{"formula": "clean amorphous HfO₂ surface", "case": "etch step Cl2(g) → Cl (on 1 Hf and 1 O) + Cl (on 1 Hf) (Cl2 breaking its Cl-Cl bond), 1.19 nm² supercell", "xc": "r²SCAN+rVV10", "remark": "one patch of a glass that a learned potential made", "transition-state Bader charge of the reacting O atom [e]": -1.35, "transition-state Bader charge of the reacting Hf atom [e]": 2.67}
{"formula": "hydroxylated alpha-Al₂O₃ (0001) surface with 15.3 bridging OH groups per square nanometre", "case": "reaction O-H* + O-ZrCl3* → (O)2ZrCl2* + HCl (later ligand exchange; following O-H* + ZrCl4 → O-ZrCl3* + HCl; the grafted Zr is bonded to one O and two OH of the surface), 1.37 nm² supercell", "xc": "r²SCAN+rVV10", "remark": "other bonds change too", "transition-state Bader charge of the reacting O atom [e]": -1.47, "transition-state Bader charge of the reacting H atom [e]": 0.43, "transition-state Bader charge of the reacting Zr atom [e]": 2.54, "transition-state Bader charge of the reacting Cl atom [e]": -0.46}
{"formula": "hydroxylated m-ZrO₂(1̄11) slab carrying 4.5 bridging OH per nm²", "case": "reaction O-H* + Hf(NMe2)4 → O-Hf(NMe2)3* + HNMe2 (Hf(NMe2)4 = tetrakis(dimethylamido)hafnium) at a full inhibitor layer of butylphosphonic acid (bound by BuPO3H2 + OH* → PC4H10O3* + H2O; 4.5 per nm²), less one molecule per cell,, surface cell area 1.33 nm²", "xc": "r²SCAN+rVV10", "remark": "an unconfirmed saddle; the reference layer relaxed to a lower form", "transition-state Bader charge of the reacting O atom [e]": -1.28, "transition-state Bader charge of the reacting H atom [e]": 0.57, "transition-state Bader charge of the reacting Hf atom [e]": 2.40, "transition-state Bader charge of the reacting N atom [e]": -1.24}
{"formula": "SiOCH model surface of methylated a-SiO₂ (2.8 Si-CH₃/nm², 1.4 OH/nm²)", "case": "reaction O-H* + Ta(NMe2)5 → O-Ta(NMe2)4* + HNMe2 (Ta(NMe2)5 = pentakis(dimethylamido)tantalum), surface cell area 1.45 nm²", "xc": "r²SCAN+rVV10", "remark": "one patch of a glass that a learned potential made; the slab may have a lower form", "transition-state Bader charge of the reacting O atom [e]": -1.55, "transition-state Bader charge of the reacting H atom [e]": 0.59, "transition-state Bader charge of the reacting Ta atom [e]": 2.63, "transition-state Bader charge of the reacting N atom [e]": -1.22}
{"formula": "Cu2O(100) with 5.6 bridging OH per nm² (a model of copper's native oxide)", "case": "reaction O-H* + MoCp2H2 → O-MoH(C5H5)2* + H2 (MoCp2H2 = bis(cyclopentadienyl)dihydridomolybdenum), 1.43 nm² cell", "xc": "r²SCAN+rVV10", "remark": "an unconfirmed saddle", "transition-state Bader charge of the reacting O atom [e]": -1.08, "transition-state Bader charge of the reacting Mo atom [e]": 1.40}
{"formula": "amorphous Si3N4 with 4.3 NH2 and 4.3 NH per nm²", "case": "reaction [C2H3O2]* + Mo(CO)6 → [C2H3O2]Mo(CO)5* + CO at a full inhibitor layer of acetic acid (bound by AcOH + NH2* → C2H3O2* + NH3; 4.3 per nm²), 1.16 nm² cell", "xc": "r²SCAN+rVV10", "remark": "one patch of a glass that a learned potential made; the slab has a lower form", "transition-state Bader charge of the reacting O atom [e]": -1.24, "transition-state Bader charge of the reacting Mo atom [e]": 1.48, "transition-state Bader charge of the reacting C atom [e]": 1.13}
{"formula": "4H-SiC(0001), with one OH on each top Si atom", "case": "reaction O-H* + SiMe3(NMe2) → O-SiMe3* + HNMe2 (first ligand exchange), 0.98 nm² supercell", "xc": "r²SCAN+rVV10", "remark": "on the hexagonally stacked one of this polytype's two terraces", "transition-state Bader charge of the reacting O atom [e]": -1.66, "transition-state Bader charge of the reacting H atom [e]": 0.45, "transition-state Bader charge of the reacting Si atom [e]": 2.98, "transition-state Bader charge of the reacting N atom [e]": -1.16}